1. In$_6$NP$_3$As$_2$ [Cm, monoclinic]: r²SCAN lattice constant a 15.27 Å, lattice constant b 4.112 Å, lattice constant c 9.802 Å, density 5.304 g/cm³, mean distance to the nearest neighbour 2.445 Å, β of the conventional cell 105.8 °
2. Cs2UO4 [I4/mmm], (100) surface, 8.7 Å film: HSE06 surface energy 0.42 J/m2
3. La8RuIrPt2 [P2/m, No. 10]: vdW-DF-cx density of states within about 0.4 eV of the Fermi level 0.992 states/eV per atom
4. 4H-germanium, point defect $\mathrm{Li_{Ge}}$ (site 2 of 2), with 3.12% lithium: r2SCAN+D3(BJ)-ATM theoretical gap between filled and empty levels 0.000 eV
5. Sn$_3$Ge$_{13}$ [Cm, monoclinic], neutral point defect $\mathrm{V_{Ge}}$ (site 7 of 13), supercell size: 48 atoms, chemical potential limit: Sn-rich: HSE06 (remark: doubtful: it includes the strain energy of another functional's geometry) formation energy 2.60 eV
6. Au$_2$AgInSb [P3m1, trigonal]: PBEsol theoretical band gap 0.00 eV
7. Ni2Sn3 [P63/mmc]: PET-OMat-S (machine-learned potential) elastic constant C44 51.56 GPa, Poisson's ratio (Hill average) 0.310, longitudinal speed of sound in a polycrystal 4.264 km/s, transverse speed of sound in a polycrystal 2.239 km/s, elastic Debye temperature 278.6 K
8. YSiO [R$\bar{3}$m, rhombohedral]: rev-vdW-DF2 hole mass (harmonic mean over directions) 0.701 m_e